First-principles data

Crystal, Space group, Case, Method, Remark, Highest Γ-point phonon frequency [cm⁻¹]
h-Al₂Ti, -, "-3.6% biaxial strain in the (001) plane, other dimensions held", DFT-PBE, without LO-TO splitting, 389
NaLi3H8N4, C2, at 4.5 GPa, DFT-PBEsol, without LO-TO splitting, 3413
ordered Sn₀.₂₅Si₀.₂₅Ge₀.₅, #156, -, DFT (r2SCAN), without LO-TO splitting, 385
Zn₆SSe₅, #146, -, SevenNet-l3i5 (machine-learned potential), without LO-TO splitting, 266